Simulation summary

crystal & case & theory & remark & initial-state O 1s binding-energy shift (relative to its element's mean in the defect-free film) [eV] & initial-state O 1s binding-energy shift (relative to the same atom without the defect) [eV] \\
\hline
amorphous InGaZnO4 cooled from the melt at 3 K/ps & O atom (neighbours Ga at 1.83 Å (which has 4 O), Zn at 1.98 Å (5 O), Zn at 2.02 Å (4 O), In at 2.24 Å (6 O); 2.24 Å from the defect) at an O vacancy (charge +2; the missing O was bonded to 2 Ga and 2 Zn; nearest metals Ga at 2.1 Å, Zn at 2.2 Å, Zn at 2.3 Å, Ga at 2.4 Å and In at 3.4 Å) & DFT (r2SCAN) & not checked against measurements; a learned potential made the glass; without the cell's charged background, about 0.2 eV higher per unit of positive charge; with the core hole its sign may differ & 0.03 & 0.94 \\
In-Ga-O in the amorphous phase (In:Ga at. ratio 1:2) & O atom (bonded to 3 Ga; to 1 In and 3 Ga without the defect; 2.48 Å from the defect) at an O vacancy holding two H (charge 0; as two H on metals; the missing O was bonded to 3 Ga; nearest metals Ga at 1.9 Å, Ga at 2.3 Å, Ga at 2.7 Å, Ga at 3.0 Å and Ga at 3.3 Å) & DFT (r2SCAN) & not checked against measurements; a learned potential made the glass; includes a lasting rearrangement of the glass; with the core hole its sign may differ & 0.12 & 0.46 \\